DFT results

Rh2SbZr [No. 194]
functional: r²SCAN
electrons per atom (filled shells, Rh 4d): 8.4
band centre from the Fermi level (filled shells, Rh 4d): -2.68 eV
electrons per atom (filled shells, Zr 4d): 2.9
band centre from the Fermi level (filled shells, Zr 4d): -2.26 eV
electrons per atom (filled shells, Sb 5s): 1.5
band centre from the Fermi level (filled shells, Sb 5s): -10.61 eV

AgRh2Y2 [No. 127]
functional: r²SCAN
bulk modulus: 106 GPa

Mn2Ni4Zn3 [P-3m1]
functional: r²SCAN
interband ε2 (0.5 eV): 35
interband ε2 (0.75 eV): 23
interband ε2 (1 eV): 17
interband ε2 (1.25 eV): 15
interband ε2 (1.5 eV): 16
interband ε2 (2 eV): 16

Cu4Ge4Sr3 [No. 71]
functional: r²SCAN
shear modulus: 37.1 GPa
Young's modulus: 94.0 GPa
Poisson ratio: 0.27
density: 5.84 g/cm³
hydrostatic bulk modulus: 67.0 GPa
universal anisotropy index: 0.09

Sr2BiSnO6 [P21/c]
functional: r²SCAN
quadrupole coupling size (Bi): 32.4 MHz
highest NQR line (Bi): 5.00 MHz
field gradient Vzz (Sn): 1.51 ×10²¹ V/m²
field gradient's asymmetry (Sn): 0.35

Ba4CaAl5Sn [P-6m2]
functional: r²SCAN
field gradient Vzz (Ca): -0.86 ×10²¹ V/m²
field gradient's asymmetry (Ca): 0.00
quadrupole coupling size (Ca): 0.851 MHz
highest NQR line (Ca): 0.182 MHz
field gradient Vzz (Sn): -3.77 ×10²¹ V/m²
field gradient's asymmetry (Sn): 0.00

KGaUCl6 [P-31c]
functional: r2SCAN+U
electrons per atom (filled shells, U 5f): 2.7
band centre from the valence band top (filled shells, U 5f): -0.94 eV
electrons per atom (filled shells, Cl 3p): 5.4
band centre from the valence band top (filled shells, Cl 3p): -2.63 eV

SrBi15Ti12O48 [P1]
functional: r²SCAN
net spin moment (with spin-orbit coupling): 1.00 μB per formula unit

PuSb2 [No. 64]
functional: r2SCAN+rVV10
density: 9.71 g/cm³

AuBaNiSn2 [No. 129]
functional: r²SCAN
field gradient Vzz (Ba): 1.50 ×10²¹ V/m²
field gradient's asymmetry (Ba): 0.00
quadrupole coupling size (Ba): 8.55 MHz
highest NQR line (Ba): 4.27 MHz
field gradient Vzz (Ni): -2.08 ×10²¹ V/m²
field gradient's asymmetry (Ni): 0.00

CoNiRh4 [No. 12]
functional: r²SCAN
nearest neighbours (Rh–Rh): 2.58 Å
nearest neighbours (Co–Rh): 2.60 Å
nearest neighbours (Ni–Rh): 2.61 Å

Co4Fe3Pt [No. 123]
functional: r²SCAN
unscreened plasma energy of free electrons: 6.01 eV
least unscreened plasma energy over polarisations: 5.95 eV
lowest plasmon: 14.55 eV
plasmonic quality −ε1/ε2 at 633 nm: 0.25
sunlight absorbed by an opaque piece: 35 %
daylight through a 10 nm film: 21 %

F8K5Tl [No. 82]
functional: r2SCAN shifted to the HSE06 gap
onset of direct absorption at 1 per μm: 5.19 eV
computed onset above band gap: 0.12 eV
onset of direct absorption at 10 per μm: 5.61 eV
direct absorption at 589 nm: 0.00 per μm
efficiency of an ideal solar cell 0.5 μm thick by direct absorption: 0.0 %

GaMn2Mo [No. 123]
functional: r²SCAN
unscreened plasma energy of free electrons: 3.79 eV
least unscreened plasma energy over polarisations: 3.69 eV
lowest plasmon: 15.68 eV
sunlight absorbed by an opaque piece: 47 %
daylight through a 10 nm film: 20 %
width of hyperbolic range: 0.00 eV

Fe2SbTe3 [No. 6], Mössbauer signal from 121Sb nuclei
functional: r²SCAN
isomer shift against InSb (Sb): -0.59 mm/s
quadrupole coupling (Sb): -12.37 mm/s
field gradient Vzz (Sb): 28.2 ×10²¹ V/m²
field gradient's asymmetry (Sb): 0.59

Ac3N8P2Pa [No. 164]
functional: HSE06
computed band gap: 3.0 eV

CuS2Y [No. 19]
functional: r²SCAN
electron effective mass: 0.63 electron masses

rock-salt GdS
functional: r²SCAN
volume: 22 Å³ per atom

MgPd3Pt6 [No. 11]
functional: r²SCAN
formation energy: -0.2 eV per atom

GaHf4Ni [No. 97]
functional: r²SCAN
field gradient Vzz (Hf): -11.9 ×10²¹ V/m²
field gradient's asymmetry (Hf): 0.95
quadrupole coupling size (Hf): 974 MHz
highest NQR line (Hf): 188 MHz
field gradient Vzz (Ni): 0.55 ×10²¹ V/m²
field gradient's asymmetry (Ni): 0.00

Cl6MnU [No. 163]
functional: r2SCAN+U+rVV10
site moments (Mn): 4.49 μB
site moments (U): 1.90 μB

GeSb3Zr5 [No. 193]
functional: r²SCAN
nearest neighbours (Zr–Ge): 2.72 Å
nearest neighbours (Zr–Zr): 2.93 Å
nearest neighbours (Zr–Sb): 2.96 Å

CeCl7Tl3 [No. 8]
functional: r2SCAN+rVV10
distance to the next valence band: 0.00 eV

HfNi6Sb [No. 123]
functional: r²SCAN
nearest neighbours (Hf–Ni): 2.61 Å
nearest neighbours (Ni–Ni): 2.61 Å
nearest neighbours (Ni–Sb): 2.61 Å